First-principles data

ScHfPt6 (space group P4/mmm), neutral Sc vacancy, 32-atom cell, from the pure elements
functional: PET-OMat-S (machine-learned potential)
ΔE_f: 4.83 eV

Cu3AsS4 (space group P-43m), Si substituting for S, 1 in 16
functional: HSEsol
remark: doubtful: the average over energy may be far from the value at the Fermi level itself, and can even change the other way
N(E) within ~0.4 eV of E_F: 0.190 states/eV per atom

CaLa2Pt2 (space group P4/mbm), (100) surface, 4.0 Å slab
functional: r²SCAN
work function: 2.14 eV

8H-ZnS, I atom occupying a S lattice site (site 1 of 4), 1-in-32 replacement
functional: HSE
remark: doubtful
theoretical maximum gap around the Fermi energy: 2.170 eV
net spin magnetic moment per cell: 0.500 Bohr magnetons
maximum atom-resolved spin moment: 0.041 Bohr magnetons
experiment: undoped ZnS (8H, P63mc): band gap = 3.83 eV